hybrid DFT (HSE06) run on K2ZnSnTe4 (I-42m) finished: calculated band gap = 1.28 eV